First-principles data

crystal	symmetry	system	theory	remark	result
LuGa2Al4P7	Imm2	-	r2SCAN	-	longest Ga–neighbour distance in the first coordination sphere 2.380 angstrom
Al2GaInCu4S8	Amm2	+2% axial strain in the [100] direction	PBEsol	-	hole effective mass (harmonic mean over directions) 0.412 m0; strain energy per atom 2.149 meV per atom; σ (uniaxial, tension positive) 1.911 GPa
Mo2CoGe	F-43m	-	PBEsol	-	net magnetic moment μ 0.21 μB/atom
Zn5Cd3Te8	R3m	-	MS-PBEl	doubtful: it includes the strain energy of another functional's geometry	enthalpy of formation -0.42 eV per atom
monoclinic NbYO4	-	+3.38% shear deformation between [100] and [010]	HSE06	-	mean nearest-neighbour (NN) spacing 1.940 angstrom; distance from oxygen to the closest atom in its first coordination shell 1.840 angstrom; longest O–neighbour distance in the first coordination sphere 1.912 angstrom
Hg2YbP2	P-3m1	-	MACE-MPA-0 (machine-learned potential)	-	single-crystal elastic constant C44 23.77 GPa; isotropic Poisson ratio (VRH) 0.300; longitudinal sound velocity vl (polycrystalline) 3.374 km/s; S-wave velocity of the polycrystalline material 1.804 km/s; Debye temperature from elastic constants 211.6 K
In2O3	C2/m	-	r2SCAN	-	hole effective mass (harmonic mean over directions) 1.200 m0
Ba2HfGeO6	P4/mmm	-	evGW0@PBEsol	-	calculated direct gap Eg,dir 5.246 eV; 50th-percentile optical transition energy 11.67 eV